We ran r2SCAN with HSE06 band edges on N substituting for O (N_O) in calcium titanate-type Al2MgO4 (4a site at (0, 0, 0)) (remark: further charges may be stable) and found that its unpaired electrons (charge 0) is 1 and its unpaired electrons (charge -1) is 0.00.
When a dilute Hf impurity in tetragonal Ni2SrP2 (space group I4/mmm, No. 139) is calculated with r2SCAN meta-GGA (remark: it replaces Ni), the heat of solution at saturation is 1.57 eV and the change of volume is 11.2 Å³ per solute atom.
We ran r2SCAN+rVV10 on the triclinic ScPS4(011) surface (space group P-1, No. 2) (S-terminated, with S and Sc beneath, from the bulk band edges) and found that its ionization energy is 6.62 eV.
We ran r2SCAN+U on the monoclinic CoP2O6(001) surface (space group C2/c, No. 15) (terminated by 2 O, with O and P beneath, from the bulk band edges) and found that its ionization energy is 8.82 eV.
When the hexagonal Al5W(11-20) surface (space group P6322, No. 182) (terminated by 3 Al, with W2Al4 beneath) is calculated with r2SCAN meta-GGA, the surface energy is 1.61 J/m².
When Tl2PbS2 (space group P-3m1) is calculated with r2SCAN+rVV10, the layer ionisation energy is 4.28 eV, the layer electron affinity is 3.15 eV, the layer thickness between outermost nuclei is 6.89 Å, the layer strain when freed is -0.8 %, the layer spacing in the crystal is 9.60 Å and the shortest contact between layers is 3.68 Å.
We ran HSE06 hybrid DFT on F on C's site next to Ge on Si's site in 4H-SiC (space group P63mc) and found that its binding energy (positive if they attract) (Fermi level at the valence band's top) is 0.17 eV, its binding energy (positive if they attract) (Fermi level at mid-gap) is 0.55 eV, its binding energy (positive if they attract) (Fermi level at the conduction band's bottom) is 0.58 eV and its binding energy (positive if they attract) (between neutral defects) is 0.54 eV.
We ran r2SCAN+U on the monoclinic MnNa2GeO4(010) surface (space group Pc, No. 7) (NaMnO-terminated, with O, O and Ge beneath, from the bulk band edges) and found that its ionization energy is 4.82 eV.